Simulation summary

| crystal | space group | case | method | remark | result |
|---|---|---|---|---|---|
| BaZnO2 | P3121 | under uniaxial strain of +1% in the [0001] direction | DFT (PBEsol) | - | orientationally averaged effective hole mass (harmonic average) 2.263 m0; E(ε) − E(0) 0.391 meV per atom; stress along the uniaxial loading direction (positive for tension) 0.820 GPa |
| C16H6Cl2N4 | P21/c | 1.5 GPa | r²SCAN+D3(BJ) | - | orientationally averaged effective hole mass (harmonic average) 2.396 m0 |
| C6H6IN | P21/m | - | rVV10 | doubtful | orientationally averaged effective hole mass (harmonic average) 3.260 m0 |
| Cs3RbLi2BiAs | P3m1 | - | r2SCAN meta-GGA | - | orientationally averaged effective hole mass (harmonic average) 0.474 m0 |
| Cs2ZrClBr5 | I4mm | - | r2SCAN meta-GGA | doubtful | orientationally averaged effective hole mass (harmonic average) 1.353 m0 |
| half-Heusler TiPtGe | - | uniaxial strain ∥ [110]: +1.5%, transverse dimensions constant | TASK | - | orientationally averaged effective hole mass (harmonic average) 0.621 m0 |
| CdIn4P4S | R3m | +2% biaxial strain in the (0001) plane, other dimensions held | DFT (PBEsol) | - | orientationally averaged effective hole mass (harmonic average) 0.104 m0; E(ε) − E(0) 9.183 meV per atom; mean in-plane normal stress in the tension-positive convention 2.861 GPa |
| Mg2Zn2S3Te | R3m | - | r2SCAN meta-GGA | - | orientationally averaged effective hole mass (harmonic average) 0.430 m0 |
| La4PtO8 | Cmmm | - | r²SCAN+rVV10 | doubtful | orientationally averaged effective hole mass (harmonic average) 8.423 m0 |
| CaF2 | Fm-3m | under uniaxial strain of +1% in the [111] direction | mBJ | - | orientationally averaged effective hole mass (harmonic average) 2.646 m0 |
| LiHg2InSe2S2 | P-4 | +2% equibiaxial strain in (001) | r2SCAN meta-GGA | - | orientationally averaged effective hole mass (harmonic average) 0.351 m0; E(ε) − E(0) 2.515 meV per atom; mean in-plane normal stress in the tension-positive convention 0.831 GPa |
| C10H12O8 | P-1 | 3 GPa | HSE06+D3(BJ) | doubtful | orientationally averaged effective hole mass (harmonic average) 3.909 m0 |
| Ba2CdF6 | I4/mmm | - | DFT (PBEsol) | doubtful | orientationally averaged effective hole mass (harmonic average) 4.291 m0 |
| C7H3IN4 | P21 | 1.5 GPa | DFT-LDA | doubtful | orientationally averaged effective hole mass (harmonic average) 1.296 m0 |
| Ba2CaSe2F2 | P-4m2 | - | GLLB-SC | doubtful | orientationally averaged effective hole mass (harmonic average) 1.272 m0 |
| ScInGaAlSe6 | R3 | - | r2SCAN meta-GGA | - | orientationally averaged effective hole mass (harmonic average) 0.474 m0; shear modulus (VRH average) 17.23 GPa; modulus of elasticity (Hill average) 45.91 GPa; elastic stiffness coefficient c11 78.87 GPa; elastic stiffness coefficient c12 39.78 GPa |